crystal & space group & case & theory & remark & result \\
\hline
(100)-oriented beta-Mn-type Al$_{2}$Mo$_{3}$C surface & - & Mo termination above Al & DFT (r2SCAN) & - & tensile surface stress averaged over directions 1.9 N/m \\
C34H32N4O8Zn2 & P-1 & - & r2SCAN+rVV10 & - & exfoliation energy without relaxing the layer 22.0 meV/Å²; layer spacing in the crystal 7.33 Å; shortest contact between layers 2.04 Å \\
stannite copper zinc tin selenide & - & fluorine substituting for selenium & r2SCAN with HSE06 band edges & further charges may be stable & transition level above valence band (+1/-1) 0.54 eV; transition level below conduction band (+1/-1) 0.07 eV \\
MgAsSe3 & R-3 & - & r2SCAN+rVV10 & - & layer strain when freed 0.0 %; layer spacing in the crystal 6.79 Å; shortest contact between layers 3.91 Å \\
Ba2V2Te2O11 & P21/m & (100) surface, ending in 2 O over 2 Ba, from the bulk band edges & hybrid DFT (HSE06) & - & ionization energy 6.46 eV \\
(010)-oriented CdEu$_{2}$As$_{2}$ surface & Cmc2$_{1}$ & Eu termination above As & r2SCAN+rVV10 & - & moment within spheres of topmost atoms (Eu) 6.91 μB \\
BeSiP2 & I-42d & (101) surface, ending in P over Be and, on the other side, ending in Be over P & DFT (r2SCAN) & - & mean surface energy 1.60 J/m²; mean tensile surface stress averaged over directions 2.6 N/m \\
(101)-oriented AlCo$_{2}$Ta$_{2}$Sb surface & I-42d & TaSb termination above Co and TaAl, from the bulk band edges & hybrid DFT (HSE06) & - & electron affinity 3.43 eV \\
(100)-oriented Al$_{3}$Fe$_{4}$Ge surface & P4/mmm & a half layer of Fe termination above Al$_{3}$Ge & DFT (r2SCAN) & - & surface energy 1.99 J/m² \\
ScCoSm$_{2}$O$_{6}$ & P2$_{1}$/c & vacant cobalt site, in the growth regime where the defect forms most readily & r2SCAN with HSE06 band edges & further charges may be stable & formation energy with Fermi level at valence band top (charge +1) 5.58 eV; formation energy with Fermi level at valence band top (charge -1) 7.65 eV; formation energy with Fermi level at valence band top (charge -3) 9.48 eV \\
(10-10)-oriented Ti$_{3}$O surface & P312 & Ti$_{6}$O termination above Ti$_{6}$O$_{2}$ & DFT (r2SCAN) & - & work function 3.13 eV \\
(001)-oriented NiMgGe surface & Pnma & Mg termination above Ge & DFT (r2SCAN) & - & surface energy 1.31 J/m² \\
rock-salt hafnium(III) nitride & Fm-3m & neutral vacant nitrogen site, N-rich & DFT (r2SCAN) & - & unrelaxed formation energy 3.55 eV \\
(010)-oriented bismuth indate surface & Pnma & a half layer of BiO termination above O & DFT (r2SCAN) & - & surface energy 0.89 J/m² \\
(010)-oriented bismuth pyrotitanate surface & C2/m & Bi termination above 2 O, from the bulk band edges & DFT (r2SCAN) & - & ionization energy 5.75 eV \\
AlScTeO$_{6}$ & P-31c & magnesium substituting for scandium, in the growth regime where the defect forms most readily & r2SCAN with HSE06 band edges & further charges may be stable & formation energy with Fermi level at valence band top (charge 0) 1.73 eV; formation energy with Fermi level at valence band top (charge -1) 3.02 eV \\